DFT results

When an m-Hf0.5Zr0.5O2 (-111) slab in vacuum (P21/c, 4 cation layers) (alternating Hf and Zr planes, bare surfaces) is calculated with r2SCAN+rVV10 (remark: not checked against measurements; the k-mesh can miss a band edge), the E_vac − E_VBM averaged over both surfaces is 6.83 eV, the mean electron affinity of the two faces is 2.79 eV and the calculated band gap (counting any surface states) is 4.04 eV.
When a free-standing (010) slab of polar orthorhombic (Pca21) HfO2 with 6 cation layers (c is the polar axis, O adatoms bound as peroxide, 2 per 26 Å² on each surface) is calculated with one-shot HSE06 on r2SCAN+rVV10 orbitals and geometries (remark: not checked against measurements; the k-mesh can miss a band edge), the IP (surface with the higher vacuum level) is 8.81 eV, the ionization potential (IP) at the face with the lower vacuum level is 7.52 eV, the electron affinity Eea of the termination with the higher vacuum energy is 4.39 eV, the E_vac − E_CBM on the side where the vacuum level is lower is 3.09 eV and the calculated band gap (counting any surface states) is 4.43 eV.
We ran r2SCAN+rVV10 on an m-ZrO2 (011) slab in vacuum (P21/c, 8 cation layers) (3 O_ads (peroxide)/38 Å² on each face) (remark: not checked against measurements; the k-mesh can miss a band edge) and found that its E_vac − E_VBM averaged over both surfaces is 7.08 eV, its mean electron affinity of the two faces is 3.41 eV and its calculated band gap (counting any surface states) is 3.68 eV.